Calculated properties

r2SCAN gives a (100) slab of tetragonal Ga2Zn2Y (space group I4/mmm) (film 8.1 angstroms in thickness) a work function of 4.20 eV. HSEsol predicts that a (110) slab of tetragonal Ir5Ta4Hf (space group P4/mmm) (film 4.1 angstroms in thickness) has a work function of 4.41 eV. r2SCAN gives a (001)-oriented slab of Bi2SnBa (film thickness ~9 Å, plane indexed on the ordered lattice) a work function of 3.95 eV. PBEsol gives a (100) slab of tetragonal Ir2CaSiGe (space group P4/nmm) (film 8.3 angstroms in thickness) a work function of 4.20 eV. r2SCAN gives a (100) film of Pd5Au7 (about 13 Å thick ({10-12} on the underlying hexagonal axes), with Ag for the outermost Au) a work function of 4.91 eV. PBEsol predicts that the (11-20) surface of Ru3Ir (space group P-6m2) (5.4 Å film) has a work function of 4.70 eV. r2SCAN predicts that the (100) surface of Co3PtPd2 (space group C2/m) (16.4 Å film) has a work function of 4.59 eV. HSE03 gives a (100) slab of monoclinic chromium diphosphide (space group C2/m) (film 14.1 angstroms in thickness) a work function of 4.65 eV.